{"formula": "fcc Cu(100)/orthorhombic CaSO4(010) interface", "xc": "r²SCAN+rVV10 with HSE06 band edges", "remark": "this method failed a lab check: a barrier's change between two metals on one substrate", "φBn [eV]": 3.62, "φBp [eV]": 4.60}
{"formula": "Ru2Si/Si(100) metal-semiconductor junction, with interfacial As", "xc": "r²SCAN with HSE06 band edges", "remark": "this method failed a lab check: a barrier's change on adding atoms", "φBn [eV]": 0.420, "φBp [eV]": 0.699}
{"formula": "fcc Au(111)/rhombohedral MgPSe3(0001) interface", "xc": "r²SCAN+rVV10 with HSE06 band edges", "remark": "this method failed a lab check: a barrier's change between two metals on one substrate", "φBn [eV]": 0.763, "φBp [eV]": 2.24}
{"formula": "Ir(111) on Al2SiO5(101) (andalusite structure)", "xc": "r²SCAN+rVV10 with HSE06 band edges", "φBn [eV]": 3.40}